Computed values

Formula & Symmetry & System & Method & Remark & Result \\
\hline
In-Ga-O in the amorphous phase (In:Ga at. ratio 1:2) & - & O atom (bonded to 2 In and 2 Ga; 2.50 Å from the defect) at an O vacancy holding one H (charge -1; as H on metal; the missing O was bonded to 3 In and 1 Ga; nearest metals Ga at 1.8 Å, In at 2.2 Å, In at 2.4 Å, In at 2.7 Å and Ga at 2.8 Å) & r²SCAN & such values missed their lab check; a learned potential made the glass; metals trap two of the electrons, and in HSE06 such forms are almost never as stable as charge +1; includes a lasting rearrangement of the glass & ¹⁷O quadrupole coupling constant (C_Q) 3.32 MHz; quadrupolar asymmetry parameter η$_Q$ 0.37 \\
FeAl & Pm$\bar{3}$m & tensile axis ∥ [110], all other σ$_{ij}$ = 0 & r²SCAN & a lower, probably false magnetic state was set aside; run without spin, though a magnetic state lies lower at the highest stress; past the first instability in r2SCAN & interatomic distance of the most elongated Fe-Al neighbor pair at 22.5% strain in tension 2.803 Å; interatomic distance of the most elongated Fe-Al neighbor pair at 25% strain in tension 2.846 Å; interatomic distance of the most elongated Fe-Al neighbor pair at 27.5% strain in tension 2.889 Å; interatomic distance of the most elongated Fe-Al neighbor pair at 30% strain in tension 2.932 Å; interatomic distance of the most elongated Fe-Al neighbor pair at 32.5% strain in tension 2.975 Å \\
interstitial oxygen in amorphous indium gallium zinc oxide (In:Ga:Zn = 1:2:1) & - & at a site where it rests at charge 0 as a peroxide ion, with O bonded to Ga at 1.93 Å, Zn at 1.99 Å, and O bonded to Ga at 1.84 Å & r²SCAN & a learned potential made the glass; not checked against measurements, and a related check on crystals missed; a single hole may be bound too weakly; one site in one model & defect correlation energy U_eff -0.29 eV \\
hexagonal La$_2$O$_3$ & P$\bar{3}$m1 & Si-O pair (Si$_{La}$–O$_{i}$), charge +2, spin 1/2, about Cs symmetry, nucleus: La with 7 O at 2.34 to 2.77 Å, 4.77 Å from the atom with the most spin & PBEsol on HSE06 geometries & the isotropic part lacks core polarization & A$_{iso}$(¹³⁹La) 5.91 MHz; anisotropic ¹³⁹La hyperfine coupling constant b (A∥ = a + 2b) 1.79 MHz \\
gaseous Zr(NMe2)3(O2CH) & - & name: tris(dimethylamido)(formato)zirconium & ωB97M-V//ωB97X-D3(BJ) & - & N 2p weight in the hole orbital created by vertical ionization 67 %; H 1s weight in the hole orbital created by vertical ionization 17 %; Zr 4d weight in the hole orbital created by vertical ionization 10 %; root-mean-square orbital radius r$_{rms}$ of the electron removed by vertical ionization 1.6 Å \\
Ni$_2$Al$_3$ & P$\bar{3}$m1 & D5₁₃, tension along [0001] with the transverse and shear stresses relaxed to zero & r²SCAN & - & transverse strain perpendicular to the loading direction and to [2$\bar{1}$$\bar{1}$0] at 15% tensile strain -2.9 %; transverse strain perpendicular to the loading direction and to [2$\bar{1}$$\bar{1}$0] at 17.5% tensile strain -3.3 %; transverse strain perpendicular to the loading direction and to [2$\bar{1}$$\bar{1}$0] at 20% tensile strain -3.7 %; transverse strain perpendicular to the loading direction and to [2$\bar{1}$$\bar{1}$0] at 22.5% tensile strain -4.1 %; transverse strain perpendicular to the loading direction and to [2$\bar{1}$$\bar{1}$0] at 25% tensile strain -4.5 % \\
Al on Ga's site near the interface of amorphous Al2O3 on amorphous InGaZnO4 & - & 4.0 Å into the amorphous InGaZnO4 from interface 1, at a site bonded to 4 O & r²SCAN & one site in one model; shallow levels aren't counted & stable charge q between the valence and conduction band edges of a-InGaZnO$_4$ 0.00 e \\
anatase polymorph of TiO$_2$ doped substitutionally with 1 Er (for Ti) and interstitially with 1 H per 16 formula units & - & lowest in energy of the configurations tested, no applied stress, space group Pm & r2SCAN+rVV10 & not checked against measurements & length of the shortest cell axis 3.796 Å; length of the intermediate cell axis 3.797 Å; longest lattice parameter 9.695 Å; formula unit volume V$_{fu}$ 34.93 Å^3; greatest distance of any atom from its ideal site 0.54 Å \\
In_Al near the a-Al$_2$O$_3$/a-InGa$_3$Zn$_2$O$_8$ interface & - & distance to interface 1 = 0.9 Å, in a-Al$_2$O$_3$, O coordination number 6 & HSE & one site in one model & total spin magnetisation in charge state 0 0.00 μB; In–O bond length, the shortest bond of the In atom, in charge state 0 2.014 Å; intrinsic atomic orbital (IAO) partial charge of In in charge state 0 1.29 e \\
amorphous oxide with a metal composition of In:Ga:Zn = 2:1:3 & - & Zn atom (bonded to 4 O at 1.90 to 2.03 Å), quenched, defect-free, sample ID 3 & r²SCAN & such values missed their lab check; a learned potential made the glass & ⁶⁷Zn NMR quadrupolar coupling parameter C_Q 26.5 MHz; quadrupolar asymmetry parameter η$_Q$ 0.55 \\
bare 4H-SiC(11-20) & - & C atom (bonded to 2 O and C, and to C of the surface) of intact adsorbed acetic acid, coverage 0.93 per nm² & PBEsol ΔSCF on r2SCAN+rVV10 geometries & at best metastable, as a reacted form is lower & C 1s BE (vs. E$_{vac}$ of the adsorbate-free surface, one-point calibration to experiment) 293.47 eV; ΔE$_B$(C 1s) relative to the substrate line 5.37 eV \\
InGaZnO$_4$ & P2/m & N-vacancy pair (N$_{O}$–V$_{Zn}$), with an ordered cation distribution, O site with local environment 2 Ga + 2 Zn, mean neighbour distance 2.03 Å, net spin moment 0 μB when the charge is -1 and 1 μB when it is -2, in a metastable geometry when it is -1 & DD-r2SCAN & one charge is never the lowest (negative U); a lower electronic state was found & (1−/2−) CTL above the VBM 1.09 eV; (1−/2−) CTL below the CBM 2.99 eV \\
m-HfO$_2$ & - & Ca-vacancy pair (Ca$_{Hf}$–V$_{O}$), charge -1, spin 1/2, on the O site with 3 Hf at a mean 2.08 Å, about C1 symmetry, nucleus: Ca with 6 O at 2.18 to 2.35 Å, part of the defect, 4.01 Å from the atom with the most spin & HSE & the isotropic part lacks core polarization & a$_{iso}$ for calcium-43 -19.4 MHz; anisotropic ⁴³Ca hyperfine constant b (A∥ = a + 2b) -2.22 MHz \\
RhCl3* → RhCl2* + Cl* on H-precovered Al/Rh-terminated RhAl(110) (11.9 H/nm²) & - & 1.01 nm² cell & RPBE//rev-vdW-DF2 & - & coverage-induced shift of the transition-state energy from its clean-surface value, both relative to the gas phase 0.41 eV \\
ordered Hf$_{0.5}$Zr$_{0.5}$O$_2$ & Pc & N-N pair (N$_{O}$–N$_{O}$), polar orthorhombic phase, Hf and Zr in alternate (001) planes, charge +3, spin 1/2, on the O site with 2 Hf and 1 Zr at a mean 2.11 Å and the O site with 2 Hf and 2 Zr at a mean 2.19 Å, about C1 symmetry, nucleus: O with 2 Zr at 2.14 to 2.31 Å and 2 Hf at 2.19 Å, 4.39 Å from the atom with the most spin & r2SCAN on HSE06 geometries & in a test radical the isotropic part was over 25% off the all-electron value & isotropic ¹⁷O hyperfine constant A$_{iso}$ -3.44 MHz; anisotropic part b of the ¹⁷O hyperfine interaction (A∥ = a$_{iso}$ + 2b) -1.34 MHz \\
reaction SiH$_2$Cl$_2$* → SiHCl$_2$* + H* on Si-terminated NbSi$_2$(10$\bar{1}$2) precovered with 7.8 CH$_3$O per nm² & - & periodic surface cell of 1.53 square nanometres & RPBE//rev-vdW-DF2 & not checked against measurements; the surface itself rearranges; an adsorbed state may be short-lived; it may split as it lands & reaction energy with each species adsorbed separately 2.11 eV \\